Compound  Symmetry  Case  Theory  Remark  Result
trigonal Ni₂Al₃  P-3m1, No. 164  Cu on the Al site, the lowest of the inequivalent sites  RPBE on r2SCAN geometries  not checked against measurements  Cu impurity formation energy, referenced to bulk Cu and bulk Al 1.22 eV
NbAl3  I4/mmm  Os on Al's site, the lowest of the inequivalent sites  RPBE on r2SCAN geometries  not checked against measurements  Os impurity formation energy, referenced to bulk Os and bulk Al 1.47 eV
InGaZnO₄ (amorphous)  -  one N2 molecule, at one cell's lowest site, centred 1.25 Å from the nearest atom of the undisturbed glass, closest contact N to In 2.45 Å  rev-vdW-DF2 on r2SCAN+rVV10 geometries  not checked against measurements; a learned potential made the glass; bonds of the glass change  binding energy of the dissolved species in the host (free gas as zero, negative if bound) 1.41 eV
one Ti atom inserted into a silicon-rich a-SiN:H network containing 13% hydrogen  -  charge 0, mean over cells' lowest sites  r2SCAN+rVV10 on r2SCAN geometries  not checked against measurements; the glass is a bond-switching model  heat of solution relative to bulk Ti 0.09 eV; E_sol vs. isolated Ti atom -4.78 eV
Ta  P42/mnm  S trapped at a vacancy, the lowest of the inequivalent Ta sites, S next to 8 Ta, including the vacancy's formation, S taken from H2S with release of H2  RPBE on rescaled r2SCAN geometries  not checked against measurements  heat of solution without zero-point correction 0.01 eV; ΔE_sol (with r2SCAN ZPE correction) -0.08 eV
V2AlC  P63/mmc  Pd on V's site  PBEsol on r2SCAN geometries  not checked against measurements  Pd impurity formation energy, referenced to bulk Pd and bulk V 1.98 eV
hexagonal TaN  P-62m, No. 189  Bi on the Ta site, the lowest of the inequivalent sites, rich limits set by the pure elements or spontaneous vacancies, ignoring other compounds  r2SCAN  not checked against measurements; may not be converged with the cell's size  heat of solution of bulk bismuth at the Ta-rich limit 5.55 eV; heat of solution of bulk bismuth at the N-rich limit 2.85 eV
cubic ZrC  Fm-3m, No. 225  interstitial Re  PBEsol on r2SCAN geometries  not checked against measurements  heat of solution of Re from bulk rhenium 9.06 eV
cubic NiSi₂  Fm-3m, No. 225  Y on the Si site  PBEsol on r2SCAN geometries  not checked against measurements  Y impurity formation energy, referenced to bulk Y and bulk Si 1.03 eV
orthorhombic TiSi  Pnma, No. 62  In on the Si site  PBEsol on r2SCAN geometries  not checked against measurements  In impurity formation energy, referenced to bulk In and bulk Si 2.38 eV
hexagonal MoP  P-6m2, No. 187  interstitial Re  optB86b-vdW on r2SCAN geometries  not checked against measurements  heat of solution of Re from bulk rhenium 7.39 eV
hexagonal WC  P-6m2, No. 187  interstitial Au  PBEsol on r2SCAN geometries  not checked against measurements; it pushes an atom of C off its site  heat of solution of Au from bulk gold 13.17 eV
hexagonal Ti  P6₃/mmc, No. 194  substitutional La atom  RPBE on r2SCAN geometries  not checked against measurements  heat of solution of La from bulk lanthanum 1.69 eV
RuTi  Pm-3m  Na on Ru's site, rich limits set by the pure elements or spontaneous vacancies, ignoring other compounds  optB86b-vdW on r2SCAN geometries  not checked against measurements  heat of solution of bulk sodium at the Ru-rich limit 4.02 eV; heat of solution of bulk sodium at the Ti-rich limit 2.49 eV
trigonal Nb₂N  P-31m, No. 162  O bound to the Nb vacancy, O next to 5 Nb and 2 N, including the vacancy's formation, O taken from H2O with release of H2, removed Nb referred to the pure element  r2SCAN+rVV10 on rescaled r2SCAN geometries  not checked against measurements  heat of solution without zero-point correction 1.57 eV; ΔE_sol (with r2SCAN ZPE correction) 1.35 eV
interstitial Ni in amorphous HfSiO₄  -  charge +2, Fermi level at mid-gap, mean over cells' lowest sites  PBEsol on r2SCAN geometries  not checked against measurements; a learned potential made the glass  heat of solution relative to bulk Ni 2.38 eV; E_sol vs. isolated Ni atom -3.08 eV